Calculated properties

1. gas-phase abstraction Cu(P(CH3)3)(acac) + CH3 → Cu(CH3C(O)CHC(CH2)O)(P(CH3)3) + CH4, acac: acetylacetonate: r²SCAN-D4//ωB97X-D3(BJ) (remark: the same calculation in ωB97M-V missed its lab check on transition metals' reaction enthalpies) 298 K reaction enthalpy -48.5 kJ/mol
2. bare RuAl(110), ordered monolayer of the carboxylic acid C13H10O2 (R-COOH → RCOO* + ½ H2, R = biphenyl-4-yl), 3.19 molecules per nm², 2 per cell: r²SCAN+rVV10 on rev-vdW-DF2 geometries (remark: not checked against measurements; r2SCAN+rVV10's magnetism here may be an artefact) monolayer formation energy per molecule from the uncoated substrate and the vapor (negative values favorable) -1.95 eV, work function of the bare surface 4.82 eV
3. HfC (Fm-3m), Nb on Hf's site, rich limits set by the pure elements or spontaneous vacancies, ignoring other compounds: r2SCAN (remark: not checked against measurements) defect formation energy of dissolved Nb, Hf-rich chemical potentials, bulk Nb reference -0.21 eV, defect formation energy of dissolved Nb, C-rich chemical potentials, bulk Nb reference -1.65 eV
4. unsupported (0001) slab of corundum-type α-Al2O3 (space group R-3c) containing 7 cation layers, indexed on a 4.8 × 4.8 × 13.0 Å cell, 2×2 cell, bare, doped with 2 N for O and 1 O vacancy per 78 Å² cell, dopants in the outermost cation layer: LDA on r²SCAN+rVV10 geometries (remark: not checked against measurements) N solution energy E_sol (NH3 as source, H2O as by-product) 4.115 eV per N, vacuum-level step change ΔΔE_vac (doped minus undoped, dopant side minus opposite side) 0.57 eV
5. deposition of solid Pt from gaseous PtF6 and N2H4 by PtF6 + 3 N2H4 → Pt + 3 NHNH + 6 HF, with all other species gaseous: optB88-vdW//rev-vdW-DF2 (remark: this method missed its lab check, putting depositions too far uphill) reaction energy (electronic) -4.39 eV, reaction free energy at 200 °C with each gas at 1 bar -8.21 eV, reaction free energy at 300 °C with each gas at 1 bar -8.91 eV, reaction free energy at 400 °C with each gas at 1 bar -9.61 eV
6. a single Sn adatom on bare wurtzite ZnO(10-10): r²SCAN+rVV10 (remark: the adatom is metastable, as it's lower once it enters or rearranges the surface) adatom–O bond length (shortest) at the most stable site 2.13 Å, Δz from the clean surface's topmost atom, at the most stable binding site 1.66 Å, Bader charge in the most favourable adsorption site 0.84 e, absolute value of the Hirshfeld-projected spin moment on the adatom, most stable site 0.00 Bohr magnetons
7. AlN, Si substituting for Al adjacent to Ge substituting for Al, Cs geometry, charge q = -2: RPBE at r²SCAN's lattice d_min(Si–N) at the defect (72-atom host supercell, 1 k-point) 1.671 Å
8. SiH3SiH2SiH2 adsorbate on the NiSi(111) slab with mixed Ni–Si termination and a pre-existing adlayer of 1.7 CH2CHCH2 units per nm², supercell area of 1.16 nm²: optB88-vdW//rev-vdW-DF2 (remark: the same calculation in rev-vdW-DF2 missed its lab check on clean surfaces) reaction energy of formation from gaseous SiH4 and gaseous H2 -1.16 eV, change in adsorbate binding energy from the clean surface (positive = weakened, negative = strengthened) -0.16 eV
9. amorphous Ga-Zn oxide (Ga:Zn = 1:1), Ga atom (with a share of the trapped electrons; neighbours O at 1.94, 1.95, 2.03 and 2.05 Å; nearest metal Ga at 2.47 Å; 2.64 Å from the defect) at interstitial H (charge -1; as a hydroxyl; nearest metals Zn at 2.4 Å, Zn at 2.5 Å, Ga at 2.6 Å, Zn at 2.7 Å and Ga at 2.9 Å): r2SCAN (remark: a learned potential made the glass; metals trap two of the electrons) s-electron gain inside the atomic sphere vs. the same atom with no defect 0.06
10. the aqueous oxidation of the Si-H bond of Si(GeH3)(SiH3)2-H (a cluster model of SiGe) by H2O2, 3 further explicit waters, etchant at 1 mol/L, multistep oxidation: PBE0-D3(BJ)/SMD//B3LYP-D4 (remark: this method missed its lab check; in ωB97M-V/SMD it lies below a neighboring minimum, so is no barrier from that side) G(TS1) − ΣG(isolated reactants) at 25 °C (Si–O bond formation and 2 H transfers) 98.1 kJ/mol
11. In at the Σ11 (113)[1-10] symmetric tilt grain boundary in fcc Rh, one solute atom per 0.84 nm²: r2SCAN (remark: this method missed its lab check) min E_seg vs. substitutional solute in bulk Rh (E_seg < 0: segregation favored) -0.35 eV
12. cubic TiN (Fm-3m), interstitial P (P_i) diffusion, P replacing N at rest, the N atom kicked out, gas reference PH3 and H2 at 1 bar each, dilute, no compounds formed: r²SCAN+rVV10 + harmonic transition-state theory on rescaled r²SCAN geometries and vibrations (remark: not checked against measurements; the small cell strains the interstitial, raising its energy; the small cell strains the saddle, raising its energy; a lower path may have been missed) common logarithm of the permeability coefficient in atoms per metre per second at 100 °C -113.4, common logarithm of the permeability coefficient in atoms per metre per second at 400 °C -52.4, common logarithm of the permeability coefficient in atoms per metre per second at 800 °C -24.0
13. an N vacancy near the interface of Al2SiO5 on GaN(0001), 6.1 Å into the GaN from interface 2, the N face, (000-1), of GaN against Al2SiO5, at a site bonded to 4 Ga: HSE06 (remark: one site in one model; this method missed its lab check) isotropic 69Ga hyperfine parameter at the most spin-polarized atom in charge state 0 842.3 MHz
14. orthorhombic Si2CN4 (Aea2), Ce substituting for C: r2SCAN (remark: this charge state isn't settled) r_min(Ce–N), charge state q = 0 1.94 Å, Ce off-site displacement, q = 0 1.60 Å, r_min(Ce–N), charge state q = -1 2.01 Å, Ce off-site displacement, q = -1 1.83 Å, r_min(Ce–N), charge state q = -2 2.09 Å, Ce off-site displacement, q = -2 1.87 Å
15. subsurface interstitial F under the Si/Ti-terminated C54-TiSi2(131) surface, axes a < b < c, 1.4 F atoms/nm², most stable site 2.15 to 4.3 Å deep: BEEF-vdW on rescaled rev-vdW-DF2 geometries (remark: the same calculation in rev-vdW-DF2 missed its lab check on pure metals; metastable, as a structure with a displaced host atom lies lower) fluorine incorporation energy for μ_F = E(HF) − ½ E(H2) (gas-phase references, negative if exothermic) 2.17 eV, ΔE relative to on-surface F 4.20 eV
16. GaN, Ca substituting for Ga adjacent to B substituting for Ga, charge 0, Cs symmetry, local vibrational mode: the 4th highest of 9, mostly of atoms other than the defect's B: r2SCAN (remark: may lie within the host's longitudinal optical band) harmonic vibrational frequency 752 cm⁻¹
17. hydroxylated monoclinic HfO2(-111), with 2.3 terminal OH and 2.3 bridging OH per nm², surface Hf atom (bonded to 7 O, and to N of the adsorbate; 1.8 Å below the adsorbate-free surface's top heavy atom) beside intact adsorbed NH, coverage 0.76 per nm²: PBEsol ΔSCF on r²SCAN+rVV10 geometries (remark: its lab check passed, but had no case like this; less sure for a transition metal in a compound) Hf 4f7/2 chemical shift referenced to the substrate's own Hf 4f7/2 line 0.10 eV
18. tetragonal RuO2 (P4_2/mnm), P in an interstitial position, PH3/H2 atmosphere at 1 bar per gas, in the absence of compound formation: RPBE on rescaled r²SCAN geometries (remark: not checked against measurements; run without spin, though r2SCAN would give the crystal moments; beyond the dilute limit, so only a formal value) log10 of the phosphorus solubility (atoms per host atom) at 800 °C -1.1
19. cubic ordered AlSb0.75As0.25 (P-43m), Co substituting for Al, ordered alloy: r²SCAN+rVV10 number of unpaired electrons per defect of charge 0 2, number of unpaired electrons per defect of charge -1 3, local magnetic moment on the Co atom in charge state 0, within its PAW sphere 1.96 Bohr magnetons, local magnetic moment on the Co atom in charge state -1, within its PAW sphere 2.23 Bohr magnetons
20. beta-Si3N4, O in an interstitial position adjacent to Hf substituting for Si, total magnetization (μB): 1 for q = -1, 0 for q = -2, metastable minimum for q = -1: DD-r²SCAN (remark: one charge is never the lowest (negative U); such barriers missed their lab check, and real ones can be far lower) activation barrier for capture of a hole at charge -2, Marcus model 0.60 eV
21. As in the Mo Σ17 (530)[001] symmetric tilt GB (bcc), A = 0.87 nm² per solute: RPBE (remark: only its sign in r2SCAN was checked against measurements) solute-induced change in the work of separation per solute atom in the Rice-Wang model, solute staying where cleavage leaves it (negative = embrittling) -1.80 eV
22. gaseous Mo(CH3O)CpCl2: r²SCAN-D4//ωB97X-D3(BJ) ΔEST (singlet minus triplet) 21.0 kJ/mol
23. bare Ir(111) slab, O atom (bonded to 3 Ir of the surface) of the adsorbed product of the step RuO4 → RuO3* + O*, adsorbed at an areal density of 0.98/nm²: r²SCAN ΔSCF on r²SCAN+rVV10 geometries (remark: not checked against measurements; the product may have lower forms) BE(O 1s) + Φ(adsorbate-free surface) − BE(O 1s, O bonded to Ru in RuO4 gas) -3.67 eV, O 1s BE shift, initial-state part (adsorbate-free surface WF added, reference: O bonded to Ru in gas-phase RuO4) -0.16 eV, O 1s BE shift due to final-state effects, referenced to O bound to Ru in RuO4 vapor (WF of the adsorbate-free surface added to the BE) -3.51 eV
24. rutile TiO2 (P42/mnm), Cu on Ti's site, net spin 2 μB at charge -1 and 1 μB at charge -2: HISS (remark: depends on the cell's size; the host also self-traps holes; such barriers missed their lab check, and real ones can be far lower) classical hole-capture energy barrier from the crossing of the configuration-coordinate curves, initial charge -2 0.01 eV, activation barrier for capture of a hole at charge -2, Marcus model 0.01 eV